Calculated properties

Compound & Symmetry & System & Method & Calculated smallest direct gap [eV] \\
\hline
GeSiO$_{4}$ & No. 216 & at 5 GPa & B3LYP & 6.629 \\